crystal & case & functional & remark & thermodynamic charge-state transition energy (+1/0) measured from the valence band top of 4H-SiC [eV] & (+1/0) level below E_C of 4H-SiC [eV] & +1/0 trap level above the valence band edge of amorphous SiO2 [eV] & thermodynamic transition level (+1/0), energy below the conduction band minimum of amorphous SiO2 [eV] & thermodynamic charge-state transition energy (0/-1) measured from the valence band top of 4H-SiC [eV] & (0/-1) level below E_C of 4H-SiC [eV] \\
\hline
O vacancy near the nitrided SiO2/4H-SiC interface (polar faces) & 4.6 Å into the amorphous SiO2 from interface 1, the Si face, (0001), of 4H-SiC against nitrided SiO2, at a site bonded to 2 Si & HSE06 & one site in one model; one charge is only metastable; this method missed its lab check & -0.50 & 3.63 & 2.02 & 5.45 & 4.11 & -0.97 \\